Calculated properties

We ran r2SCAN+rVV10 with HSE06 band edges on LuNbO4(010) (C2/c) deposited on CdS(11-20) (P6_3mc) and found that its valence band offset of the film with respect to the substrate is -1.94 eV and its conduction band offset of the film with respect to the substrate is 1.07 eV.
When GeF2(011) (P2_12_12_1) deposited on MgF2(100) (P4_2/mnm) is calculated with r2SCAN+rVV10 with HSE06 band edges, the valence band offset of the film with respect to the substrate is 3.93 eV and the conduction band offset of the film with respect to the substrate is -0.561 eV.
We ran r2SCAN+rVV10 with HSE06 band edges on Si2N2O(110) (Cmc2_1) deposited on Cu3VS4(110) (P-43m) and found that its valence band offset of the film with respect to the substrate is -1.41 eV and its conduction band offset of the film with respect to the substrate is 3.24 eV.
When F-43m CdS(111)A on C2/c Bi2Se3O10(100) is calculated with r2SCAN+rVV10 with HSE06 band edges, the valence band offset of the film with respect to the substrate is 1.30 eV and the conduction band offset of the film with respect to the substrate is -1.28 eV.